Computed values

An O atom (bonded to 2 In and 1 Ga; 2.10 Å from the defect) at interstitial H (charge +1; as a hydroxyl; nearest metals In at 2.7 Å, In at 2.8 Å, In at 2.9 Å, In at 2.9 Å and In at 3.0 Å) in amorphous 2:3:1 indium-gallium-zinc oxide was studied in HSE06 on r2SCAN geometries (remark: such values missed their lab check; a learned potential made the glass), where its ¹⁷O QCC (C_Q) equals 5.46 MHz.
An O atom (bonded to 1 In, 1 Ga and 1 Zn at 1.86 to 2.12 Å) in amorphous 1:3:6 indium-gallium-zinc oxide (defect-free, melt-quenched sample 1) was studied in LAK on r2SCAN geometries (remark: such values missed their lab check; a learned potential made the glass), where its ¹⁷O QCC (C_Q) equals 4.74 MHz.
Within transition-state theory with Eckart tunneling on ωB97M-V//ωB97X-D3(BJ), the reaction of In(CH3)3 with N2H4 to form In(NH2NH)(CH3)2 and CH4 in the gas phase (remark: this method missed its lab check on rates) is found to have a log10 k_HPL at 100 °C (k in cm³/molecule/s) of -23.5, a log10 k_HPL at 200 °C (k in cm³/molecule/s) of -21.7, a log10 k_HPL at 300 °C (k in cm³/molecule/s) of -20.4 and a log10 k_HPL at 400 °C (k in cm³/molecule/s) of -19.4.
Within RPBE-D3//r2SCAN+rVV10, HCl adsorbed on amorphous Al2O3 with 7.2 OH per nm² (coverage 0.90 per nm², intact) (remark: not checked against measurements; one small patch, and a learned potential made the glass; the surface is metastable, as it has a lower form; at best metastable, as a reacted form is lower in r2SCAN+rVV10) is found to have an energy of adsorption, negative when adsorption is favorable of -0.50 eV.
the reaction (Cp)* → CHCHCHCHCH* on Rh(111) precovered with 9.9 O per nm² (1.01 nm² surface supercell) was studied in rev-vdW-DF2 (remark: not checked against measurements; the layer rearranges into a higher form than its reference, and a lower one may exist; the search may have missed a lower arrangement of the layer), where its energy of reaction with all species adsorbed separately equals 1.46 eV.
Within r2SCAN-D4/SMD//B3LYP-D4, the cleavage of the Sn–O bond of the tin silicate cluster model Sn(OH)3-OSi(OH)3 by OH⁻ in water (hydrolysis reaction, 3 additional explicit waters, etchant concentration 1 mol/L) (remark: this method missed its lab check; includes the metal's uptake of water; the metal may hold too few waters; forms with a further bridge, which can be much lower, were left out) is found to have a ΔG of the reactant complex vs. separated reactants (25 °C) of -108.3 kJ/mol and a free energy of the product complex with respect to the isolated reactants at 25 °C of -90.6 kJ/mol.
a Pbcn Hf0.5Zr0.5O2 (011) slab in vacuum (5 cation layers) (indexing cell: 4.9 × 5.7 × 5.2 Å, cation order: alternating Hf/Zr planes, adsorbates: none) was studied in HSE06 on r2SCAN+rVV10 geometries (remark: not checked against measurements), where its relative energy of the parent bulk polymorph, referenced to bulk monoclinic P21/c equals 84.1 meV per cation.
Within HSE06 on r2SCAN geometries, a Zn atom (neighbours O at 1.89, 1.93, 1.95 and 1.95 Å; nearest metal Zn at 2.73 Å; 4.03 Å from the defect) at interstitial H (charge 0; as H on metal; nearest metals Zn at 1.7 Å, Zn at 2.0 Å, Zn at 2.2 Å, Zn at 2.7 Å and Zn at 2.8 Å) in non-crystalline In-Zn oxide of metal composition In:Zn = 1:3 (remark: a learned potential made the glass; the structure isn't a minimum in HSE06; the isotropic part lacks core polarization; this form is never the stable one in HSE06) is found to have an a_iso(⁶⁷Zn) of 3.2 MHz, a principal ⁶⁷Zn HFCC (smallest in magnitude) of 1.7 MHz, a principal ⁶⁷Zn HFCC (middle in magnitude) of 2.3 MHz and a ⁶⁷Zn hyperfine coupling Azz (largest-magnitude principal value) of 5.6 MHz.